First-principles data

Crystal	Symmetry	Case	Method	Remark	Result	lab value
GaCu$_2$ScO$_4$	P$\bar{3}$m1	-	r2SCAN	without LO-TO splitting	maximum zone-center phonon frequency (no LO-TO splitting) 753 cm⁻¹	-
PtIrGeSi	P4mm	-	PET-OMat-S (machine-learned potential)	-	volume 15.2 Å³/atom	-
zinc-blende CdSe	-	-	GW (G0W0 from PBEsol)	-	computed smallest direct gap 1.161 eV	band gap 1.7 eV (zincblende, 300 K)
W2SSe3	P-3m1	P-3m1 order with 5% unlike pairs	SCAN	doubtful: it includes the strain energy of another functional's geometry	enthalpy of formation -0.59 eV/atom	-
Zn$_2$Sn$_3$O$_5$	R$\bar{3}$m	-	r2SCAN+rVV10	-	volume 13.1 Å³/atom	-
Ti$_2$TaZrSi$_4$	Pmm2	at 6 GPa	PBEsol	-	maximum first-shell Ta–neighbour separation r$_{max}$ 2.943 angstrom; volume change -4.646 %	-
4H-ZnS	P6$_3$mc	under biaxial strain of +1.5% in the (0001) plane	PBE	-	effective mass of electrons 0.17 m₀	unstrained ZnS (phase not stated): electron mass 0.27 m_e (300 K, zincblende and wurtzite not distinguished)
ZnCdSeTe	P3m1	+1.6% uniaxial strain parallel to [11$\bar{2}$0]	PBEsol	-	avg. transverse strain ε$_T$ -0.531 %	-
GeSb$_2$STe$_3$	-	isolated sheet, +3% in-plane uniaxial strain perpendicular to the shortest lattice vector, other dimensions fixed	PBE	doubtful: the k-points may have missed a band edge, or a crossing of bands	directionally averaged hole effective mass (harmonic mean) 0.296 m₀	-
GaIn$_3$Se$_4$	P3m1	+2% uniaxial strain parallel to [11$\bar{2}$0]	PBE+D3(BJ)	-	avg. transverse strain ε$_T$ -0.499 %	-
Ti$_4$TeSe$_3$	P$\bar{6}$m2	-	PBE	-	enthalpy of formation -0.96 eV/atom	-
TiZrBa$_2$O$_6$	P4/mmm	-	MACE-MPA-0 (machine-learned potential)	-	volume 14.3 Å³/atom	-
In3AlN4	Cmmm	-	r2SCAN	-	volume 11.6 Å³/atom	-
V$_2$SeS	Pmmn	under biaxial strain of -1.6% in the (010) plane	PBEsol	-	unit-cell parameter a 3.157 angstrom; unit cell dimension b 6.203 angstrom; lattice constant c 5.632 angstrom; mass density 6.411 g/cm³; ⟨d$_{NN}$⟩ 2.344 angstrom; shortest S nearest-neighbour distance 2.286 angstrom	-
InTaScC	P6$_3$mc	under biaxial strain of +1.6% in the (0001) plane	PBEsol	-	volume 16.7 Å³/atom	-
Cd$_3$HgS$_4$	Cm	-	HSE06@PBE	-	computed smallest direct gap 1.494 eV	-
NbTa$_2$ZrN$_4$	Cmmm	at 1.5 GPa	rSCAN	-	computed bandgap 0.00 eV	-
NbWS4	P-6m2	at 1 GPa	PBE+D3(BJ)	-	mean density of states in a window of roughly ±0.2 eV centred on E$_F$ 0.422 states/eV per atom	-
GaScLa$_2$O$_6$	P4/mmm	-	PBEsol	-	volume 12.3 Å³/atom	-
AlSb	F-43m	+2.4% biaxial strain in the (111) plane, other dimensions held	PBEsol	-	directionally averaged hole effective mass (harmonic mean) 0.151 m₀; E$_{strained}$ − E$_{unstrained}$ 13.00 meV per atom; average in-plane stress (σ$_{xx}$ + σ$_{yy}$)/2 (tensile > 0) 2.845 GPa	unstrained AlSb (F-43m): hole mass 0.4 m_e (mean value)
Pb2SnSe3	Pmmm	at 3 GPa	PBEsol	-	maximum first-shell Pb–neighbour separation r$_{max}$ 3.174 angstrom; volume change -4.609 %	-
BiCd$_2$Cl	R3m	-	LDA	-	volume 32.0 Å³/atom	-
Mo$_2$S$_2$SeTe	P3m1	+1% uniaxial strain parallel to [0001]	PBE0@PBE	-	computed bandgap 1.59 eV	-
ordered In0.5Ga0.25Al0.25Sb	Fmm2	+0.75% biaxial strain parallel to (001)	MACE-MPA-0+D3(BJ) (machine-learned potential)	-	E$_{strained}$ − E$_{unstrained}$ 0.589 meV per atom; average in-plane stress (σ$_{xx}$ + σ$_{yy}$)/2 (tensile > 0) 0.398 GPa	-